Calculated properties

| crystal | space group | case | method | remark | result |
|---|---|---|---|---|---|
| reaction H2O* + O* → 2 OH* on Al/Rh-terminated RhAl(110) precovered with 6.9 Al(CH3) per nm² | - | 1.01 nm² surface supercell | harmonic transition-state theory on RPBE//rev-vdW-DF2 | an adsorbed state may be short-lived; the surface itself rearranges; the layer rearranges into a higher form than its reference, and a lower one may exist | log10 of the forward rate constant in site⁻¹ s⁻¹ at 200 °C and unit coverages -1.7; log10 of the forward rate constant in site⁻¹ s⁻¹ at 300 °C and unit coverages 0.3; log10 of the forward rate constant in site⁻¹ s⁻¹ at 400 °C and unit coverages 1.7 |
| V2AlC | P63/mmc | MAX-phase structure, in tension along [10-10], other stresses relaxed | r²SCAN | - | initial modulus of elasticity 311 GPa |
| clean RuO2(110) surface | - | ordered monolayer of the phosphonic acid C6H7O3P (R-PO(OH)2 → RPO3H* + H*, R = phenyl, H* on a surface anion), 3.4 × 10¹⁴ molecules/cm², 2 per cell | rev-vdW-DF2 | not checked against measurements; r2SCAN+rVV10's magnetism here may be an artefact | bare-surface work function Φ0 5.68 eV |
| amorphous gallium-zinc oxide (5:1 Ga:Zn) | - | O atom (bonded to 3 Ga; 3.12 Å from the defect) at an O vacancy with one H 2.8 Å away (charge -1; as H on metal; the missing O was bonded to 3 Ga; the metals nearest to the vacant site are Ga at 1.5 Å, Ga at 1.6 Å, Ga at 2.3 Å, Ga at 2.9 Å and Ga at 3.1 Å) | LAK on r2SCAN geometries | such values missed their lab check; a learned potential made the glass; metals trap two of the electrons | NQCC C_Q for ¹⁷O 4.20 MHz |
| m-ZrO2 | - | Sr replacing Zr adjacent to the H interstitial (Sr_Zr–H_i), charge -1, atom: O with 1 H at 0.98 Å, 2 Zr at 2.18 Å, 1 Sr at 2.45 Å and 1 O at 2.55 Å, 1.0 Å from the defect | r²SCAN | - | ground-state Bader charge of O -1.38 e; defect-induced change in the Bader charge on oxygen -0.08 e |
| Sc(Me-amd)Cp2 adsorbed on Al/Sc-terminated Al3Sc(111) precovered with 2.5 CH3CH(CH2)CH3 per nm² | - | 2.03 nm² cell, Me-amd: N,N'-dimethylacetamidinate | rev-vdW-DF2 | - | sum of net atomic Bader charges over the adsorbate -0.13 e; ΔΦ_ads -0.43 eV; ω_max of the adsorbate (harmonic) 3152 cm^-1 |
| wurtzite GaN | P63mc | S on N's site next to a vacancy of Ga, charge -1, spin 1/2, about C1 symmetry, nucleus: Ga with 4 N at 1.92 to 1.95 Å, 1.94 Å from the atom with the most spin | r2SCAN on HSE06 geometries | the isotropic part lacks core polarization; in a test radical the isotropic part was over 25% off the all-electron value | isotropic hyperfine parameter a(⁶⁹Ga) -101 MHz; anisotropic part (A∥ − a_iso)/2 of the ⁶⁹Ga hyperfine interaction 3.31 MHz |
| zinc-blende ZnS | - | Pb replacing Zn (Pb_Zn), ground-state structure at each charge state q | HSE06 | not checked against measurements | one third of the trace of the isotropic elastic dipole tensor, Tr(P)/3, in the +2 charge state with the Fermi energy at the valence-band edge (positive if the defect expands the lattice) 10.5 eV |
| amorphous gallium-zinc oxide (1:2 Ga:Zn) | - | O atom (neighbours Ga at 1.85 Å (which has 4 O), Zn at 2.07 Å (5 O), Zn at 2.09 Å (4 O), Zn at 2.31 Å (5 O)), defect-free, melt-quenched sample 3, broadened by 1 eV, energy scale aligned to the experimental peak of ZnO | r2SCAN with half a core hole | not checked against measurements; a learned potential made the glass | σ_peak (O K-edge absorption, 1st of 3 peaks) 1.00 Mb; O K-edge XAS peak cross-section (peak 2 of 3) 1.04 Mb; O K-edge XANES intensity at the top of peak 3 of 3 (as a cross section) 0.77 Mb |
| SiO2 on Si0.75Ge0.25(001) pseudomorphic to Si | - | Si dangling bond (backed by two Si and one Ge, a centre of the Pb family) with Sb in place of the Si near the interface, located in Si0.75Ge0.25, interface 1 at a distance of 0.9 Å | r²SCAN | one site in one model; not checked against measurements | passivation reaction energy (negative if exothermic) exchanging atoms with rhombohedral Sb and Si (Fermi level at mid-gap of Si0.75Ge0.25) -0.91 eV |
| O-vacancy defect near the interface of an amorphous ZrO2 film on amorphous SiO2 | - | layer: amorphous SiO2, distance from interface 2: 2.7 Å, bonded atoms: 2 Si | HSE06 | one site in one model; a metastable level; not converged with the cell's size; this method missed its lab check | thermodynamic charge-state transition energy (+1/0) measured from the valence band top of amorphous SiO2 2.87 eV; E_CBM(a-SiO2) − ε(+1/0) 4.60 eV |
| hydroxylated α-cristobalite SiO2(101) (single silanols, 4.9 OH/nm²) | - | band of the Si-O stretch of OH bonded to Si (mixed with the motion of the slab's own bonds; one mode per cell) at the reacting site after the step O-Hf(OMe)3* + H2S → O-Hf(OMe)2(SH)* + MeOH (earlier: Hf(OMe)4 monomer binds at O-H and loses OMe as MeOH), 1.6 nm² supercell | GGA-PBEsol | such values missed their lab check in r2SCAN+rVV10; the product may have lower forms | ω_harm 924 cm^-1 |
| BN | - | recoiling B atom, hexagonal BN structure, bonded to 3 N, 192-atom cell at 0 K, at r2SCAN+rVV10's lattice, kicked along [1 -0.49 -0.51 -0.02], 31° from pointing at a bonded neighbour, on a line that passes 0.1 Å from the B atom 2.5 Å ahead, one trajectory after a recoil of 67.5 eV | r2SCAN molecular dynamics | - | kinetic energy of the primary knock-on atom at 22.55 fs 1.00 eV; kinetic energy of the primary knock-on atom at 33.96 fs 0.35 eV; kinetic energy of the primary knock-on atom at 50.72 fs 1.31 eV; kinetic energy of the primary knock-on atom at 76.82 fs 0.93 eV; kinetic energy of the primary knock-on atom at 115.81 fs 0.72 eV; kinetic energy of the primary knock-on atom at 171.32 fs 0.27 eV |
| bare Ru(0001) | - | gain peak (mostly the bend of CH bonded to two C and Ru) in the infrared difference spectrum (after less before, reacting groups only, field normal to the surface, 20 cm-1 line width) of the step RuCp2 → C10H9Ru* + H* (RuCp2 dissociates at a C-H bond of a ring), 1.0 nm² cell | r2SCAN+rVV10 | such values missed their lab check in r2SCAN+rVV10; the product may have lower forms | ω_harm 1013 cm^-1 |
| amorphous gallium-zinc oxide (1:5 Ga:Zn) | - | O atom (bonded to 1 Ga and 3 Zn; 3.36 Å from the defect) at an O vacancy holding one H (charge +1; as H on metal; the missing O was bonded to 1 Ga and 2 Zn; nearest metals Zn at 1.7 Å, Zn at 1.9 Å, Ga at 2.4 Å, Zn at 2.8 Å and Zn at 2.8 Å) | r²SCAN | not checked against measurements; a learned potential made the glass; without the cell's charged background, about 0.2 eV higher per unit of positive charge; with the core hole its sign may differ | initial-state O 1s binding energy relative to the average for oxygen in the defect-free film 0.52 eV; initial-state ΔBE(O 1s) vs. the same atom without the defect 0.03 eV |
| bare C54-TiSi2(001) | - | Cl atom (in Cl3W; bonded to W) of reacted WCl6 (split into Cl3W (on Si and Ti) and 3 × Cl (on Ti)), coverage 0.64 per nm² | PBEsol ΔSCF on r2SCAN+rVV10 geometries | not checked against measurements; the thin slab distorts; the surface is metastable, as it has a lower form; other products may be lower; a charge-transfer final state, so the main line may lie higher | Cl 2p3/2 binding energy shift relative to Cl bonded to W in gas-phase WCl6 (work function of the adsorbate-free surface added) -3.97 eV |
| amorphous multicomponent oxide with In, Ga and Zn cations in a mole ratio of 4:1:1 | - | Zn atom (bonded to 4 O at 1.86 to 2.04 Å), no defects, quench #6 | r2SCAN with semicore states | such values missed their lab check; a learned potential made the glass | ⁶⁷Zn NQCC (C_Q) -27.4 MHz |
| a-Al2O3 (7.2 OH/nm²) | - | W atom (bonded to 4 N, and to O of the surface) of intact adsorbed W(NtBu)2(NMe2)2, surface coverage 0.45 nm⁻² | HSE06 ΔSCF on r2SCAN+rVV10 geometries | its lab check passed, but had no case like this; one small patch, and a learned potential made the glass; the surface is metastable, as it has a lower form; its calibration, in a metal, may not carry over; at best metastable, as a reacted form is lower; less sure for a transition metal in a compound | binding energy Eb of the tungsten 4f7/2 level with respect to the vacuum level of the surface without adsorbates (calibrated to one measured line) 38.81 eV |
| second intermediate in the aqueous cleavage of the W-N bond of WO2(OH)-NHWO2OH (a cluster model of the oxidised surface of a nitride of W) by H3PO4 | - | 3 further explicit waters, etchant at 1 mol/L, a path on which the metal first binds the new group; at this point: with the bond whole and a new group other than water on the metal | ωB97M-V/SMD//B3LYP-D4 | - | W(central)–N(leaving) Wiberg index 0.45; IAO charge on the central W atom 2.03 e; partial charge on the leaving nitrogen from intrinsic atomic orbital analysis -0.94 e |
| short-circuited NiSi2(111)/Zn0.67Mg0.33O(0001)/NiSi2(111) capacitor with a wurtzite film and Si-terminated electrodes | - | 8 cation planes thick, ordered alloy with zigzag chains of the rarer cation, fluorite-type NiSi2 strained to fit the film, abrupt single-domain model, at the interface that the polarization points toward | r2SCAN+rVV10 | not checked against measurements; the film reconstructed here | areal density of contacts between oxygen in the film and silicon in the electrode 1.2 per nm²; minimum distance between O in the film and Si in the electrode 1.72 Å; average contact length d_avg from oxygen in the film to silicon in the electrode 1.72 Å; areal density of contacts between zinc in the film and silicon in the electrode 8.6 per nm²; minimum distance between Zn in the film and Si in the electrode 2.38 Å; average contact length d_avg from zinc in the film to silicon in the electrode 2.53 Å |
| reduced-density amorphous InGaZnO4 (ρ = 5.24 g cm⁻³) | - | O vacancy with one H 2.5 Å away (charge 0; as H on metal; the missing O was bonded to 1 In, 1 Ga and 1 Zn; the metals nearest to the vacant site are In at 2.0 Å, Zn at 2.2 Å, In at 2.6 Å, Ga at 3.1 Å and Zn at 3.1 Å) | LAK on r2SCAN geometries | not checked against measurements; a learned potential made the glass; this form is never the stable one in HSE06 | RMS field spread σB of the whole In, Ga and H EPR hyperfine pattern about its center of gravity 442.2 mT; rms EPR linewidth ΔB_rms (whole pattern, In, Ga and H hyperfine structure, top-contributing nucleus left out) 6.1 mT; spin participation number divided by the number of atoms in the cell (N ≈ 170) 0.031 |
| clean (-111) facet of m-HfO2 | - | ligand transfer O* + SOF2 → O-SOF* + F*, which hands F to a top Hf atom (originally bonded to 6 O), surface unit cell of 1.31 nm² | rev-vdW-DF2//r2SCAN+rVV10 | not checked against measurements | ΔE‡ relative to the adsorbed state 0.01 eV; transition-state energy relative to the separated reactants -0.88 eV; activation energy of the reverse reaction 1.38 eV; overall barrier height, max(Ej − Ei) for state j after state i 0.01 eV |
| gas-phase dissociative electron attachment e⁻ + MnCp(CO)(CNMe) → MnCp(CNMe)⁻ + CO | - | CNMe: methyl isocyanide | ωB97M-V//ωB97X-D3(BJ) | not checked against measurements; far from the other functionals; a ground state's spin is unsure; spin-contaminated | thermochemical threshold at 0 K 0.35 eV |
| amorphous In-Ga oxide (In:Ga = 1:1) | - | O atom (bonded to 4 In at 2.07 to 2.38 Å), defect-free, quenched sample 5 | LAK on r2SCAN geometries | such values missed their lab check; a learned potential made the glass | NQCC C_Q for ¹⁷O -1.97 MHz |
| AlH3(N(CH3)3) adsorbed on Al/Co-terminated CoAl(110) precovered with 3.3 CH2CHCH2 per nm² | - | 0.91 nm² cell | rev-vdW-DF2 | - | shortest interfacial Al–Co bond, adsorbate Al to surface Co 2.37 Å; nearest-neighbor distance from adsorbate Al to surface Al 2.62 Å; shortest interfacial H–Co bond, adsorbate H to surface Co 1.56 Å; Al–N bond length in the adsorbate 2.10 Å; longest C-N bond length in the adsorbate 1.49 Å; longest Al-H bond length in the adsorbate 1.81 Å |
| gaseous Si(OMe)2 | - | name: dimethoxosilicon | binary-encounter-Bethe (BEB) theory on G0W0 levels//ωB97X-D3(BJ) | this method missed its lab check | total electron ionization (EI) cross-section maximum 12.7 Å² |
| acidic Si–O hydrolysis (cluster: Si(OSiH3)F2-OSiH3, model for: SiO2, etchant: aq. H3O⁺) | - | 1 additional explicit water molecule(s), etchant 1 mol/L, associative pathway | PBE0-D3(BJ)/SMD//B3LYP-D4 | this method missed its lab check; the change with temperature is unreliable; with so few waters the barrier may be far off | log10 of the pseudo-first-order Eyring rate constant per bond in s⁻¹ at 80 °C and 1 mol/L etchant -4.6; log10 of the pseudo-first-order Eyring rate constant per bond in s⁻¹ at 160 °C and 1 mol/L etchant -2.9 |
| ordered Hf0.5Zr0.5O2 | Pc, no. 7 | W replacing Hf adjacent to Y replacing Hf (W_Hf–Y_Hf), polar orthorhombic phase, Hf and Zr in alternate (001) planes, charge -1, spin 1, about C1 symmetry, nucleus: O with 1 W at 2.04 Å, 1 Hf at 2.13 Å and 1 Zr at 2.15 Å, 2.04 Å from the atom with the most spin | HSE06 | - | spin-up minus spin-down p occupation in the atom's PAW sphere 0.019 electrons |
| a single In adatom on monolayer MoTe2 | - | - | r2SCAN+rVV10 | - | d(ad–Te), shortest, most stable site 3.12 Å; height above the topmost atom of the clean surface at the most stable adsorption site 2.33 Å; QTAIM (Bader) charge at the minimum-energy site 0.54 e; abs(ms) of the adatom from Hirshfeld partitioning, lowest-energy adsorption site 0.03 Bohr magnetons |
| amorphous gallium-zinc oxide (1:1 Ga:Zn) | - | O atom (bonded to 2 Ga and 1 Zn; 2.04 Å from the defect) at an O vacancy (charge +2; the missing O was bonded to 2 Ga and 2 Zn; nearest metals Ga at 1.9 Å, Zn at 2.2 Å, Zn at 2.3 Å, Ga at 3.3 Å and Zn at 3.6 Å) | r²SCAN | such values missed their lab check; a learned potential made the glass; includes a lasting rearrangement of the glass | NQCC C_Q for ¹⁷O 6.12 MHz; quadrupolar asymmetry parameter ηQ 0.51 |
| ScF3(100) at its fivefold site | - | ligand transfer F* + BCl3 → Cl* + BFCl2, which hands Cl to a top Sc atom (originally bonded to 5 F; already with 2 Cl in place of as many F), 1.62 nm² cell | RPBE//r2SCAN+rVV10 | r2SCAN+rVV10 missed its lab check on barriers; a higher saddle may lie on the way; other bonds change too; the saddle covers only a later part of the step; the saddle covers only part of the step | reverse activation energy from the adsorbed products 0.78 eV |
| CH3CH2I(ads) → CH2CH2I(ads) + H(ads) on acetylacetonate-covered Rh(111) (1.9 ligands/nm²) | - | 1.57 nm² cell, acac: acetylacetonate | rev-vdW-DF2 | this method missed its lab check on clean surfaces' barriers | Ea from the adsorbed reactant 0.90 eV |